Computed values

With HSE06@PBE, we obtain for phosphorus pentafluoride [P6₃/mmc] (+4.5% shear strain between [1-100] and [0001]) a calculated lowest direct bandgap of 10.09 eV.